Computed values

TiNbMo2 (010) in Imm2, #44, film thickness 8.9 Å | r²SCAN | density of states within about 0.2 eV of the Fermi level 1.000 states/eV per atom
ScAl5In2N8 in P2/m, #10 | MACE-MPA-0 (machine-learned potential) | shear modulus (Hill average) 129.0 GPa | Young's modulus (Hill average) 323.9 GPa | highest zone-centre vibration of the computed cell 700.8 cm⁻¹ | energy of mixing from Sc3InN4 and Al3InN4 in the R-3m structure 28.48 meV/atom
HfZrSe4 (100) in I-4m2, #119, film thickness 10.5 Å | HSE06 | calculated band gap 1.17 eV
sodium selenite (Na2SeO3) in P321, #150 | PBEsol | calculated band gap 4.02 eV
Hg2ZnTe3 (010) in Imm2, #44, film thickness 13.8 Å | PBE | electron affinity 4.41 eV
zinc-blende MgSe in F-43m, (110) surface, 8.4 Å film | PBEsol | surface energy 0.50 J/m²
CuZnSe2 in R3m, (11-20) surface, 7.8 Å film | PBEsol | surface energy 0.48 J/m²
Si13C3 in Pm, Sb substituting for Si (site 11 of 13), 7.69% Sb | PBE | density of states within about 0.4 eV of the Fermi level 0.200 states/eV per atom